Task: estimate the vdW-DF-C09 result for a neutral In vacancy in ScZnInO4 (R3m) (28-atom cell).
Answer: total spin moment ms of the cell 2.999 μB and largest atomic spin magnetic moment 0.570 μB

Task: estimate the PBE result for a Si substitutional on Sb in Al4Sb3P (P-43m, No. 215) (site fraction 1/12) (remark: doubtful).
Answer: total spin moment ms of the cell 0.177 μB and largest atomic spin magnetic moment 0.015 μB

Task: estimate the RPBE result for substitutional P in a sheet of C (carbon) (site fraction 1/32).
Answer: total spin moment ms of the cell 1 μB and largest atomic spin magnetic moment 0.179 μB

Task: estimate the vdW-DF result for a F substitutional on O (site 3 of 4) in HfTi3O8 (P2, No. 3) (F doping level: 12.5%).
Answer: total spin moment ms of the cell 1 μB and largest atomic spin magnetic moment 0.444 μB